First-principles data

NbPdZn₂ (#123)
functional: DFT-PBEsol
remark: doubtful: it relaxed to a cell whose proportions differ from the given one's by over 8%; without LO-TO splitting
top zone-centre optical mode: 228 cm-1

Co₄NiPd₃Si₄ (#121)
functional: DFT-PBEsol
remark: without LO-TO splitting
top zone-centre optical mode: 444 cm-1

MgY₃N (#47)
functional: DFT-PBEsol
remark: without LO-TO splitting
top zone-centre optical mode: 394 cm-1

InGa₃P₃Sb (#156)
functional: DFT (LDA)
remark: without LO-TO splitting
top zone-centre optical mode: 369 cm-1